Calculated properties

| Formula | Space group | Case | Functional | Remark | Result |
|---|---|---|---|---|---|
| rhombohedral Ca3SrO4 | R-3m | (11-20) slab, 3.4-Å-thick slab | rigid-ion Morse (force field) | - | E_surf 1.26 J/m^2 |
| cesium magnesium chloride (CsMgCl3) | - | (11-20) film, ~7 Å thick, indexed on the ordered crystal's axes, outermost Cl replaced by I | PBEsol+D3(BJ) | - | theoretical E_gap 3.50 eV |
| HfSSe | P3m1 | sheet, 3 layers | PBE+D3(BJ) | - | ionization energy 5.68 eV |
| Pb5SnSe6 | C2/m | (010) surface, 12.9 Å film | PBE+rVV10L | - | ionization energy 4.34 eV |
| Zr3CN2 | Immm | (010) surface, 4.6 Å film | r2SCAN | doubtful: it includes the strain energy of another functional's geometry | E_surf 1.67 J/m^2 |
| WMoTe4 | Pmn21 | sheet, 4 layers | LDA | - | DOS near EF (about ±0.2 eV) 0.267 states/eV per atom |
| θ-alumina | C2/m | (100) slab, 5.8-Å-thick slab | PBEsol+D3(BJ) | - | ionization energy 7.14 eV |
| InGaS2 | P-3m1 | Zn substituting for Ga, under +0.75% of biaxial strain in the (0001) plane, 25% Zn | PBE+D3(BJ) | - | lattice parameter a 3.751 Å; unit-cell edge length c 15.56 Å; average nearest-neighbor distance at the 4-coordinate dopant site 2.349 Å; change in cell volume per atom -1.536 % |